Simulation summary

DFT-r2SCAN run on Bi1 Hf2 Nb1 (P4/mmm) finished: ε″ (interband, 3 eV) = 17, ε″ (interband, 5 eV) = 11
DFT-r2SCAN run on In1 Mg2 Pd4 Sn1 (R-3m) finished: distance between the nearest palladium and tin atoms = 2.77 Å, distance between the nearest magnesium and palladium atoms = 2.78 Å, distance between the nearest palladium and indium atoms = 2.79 Å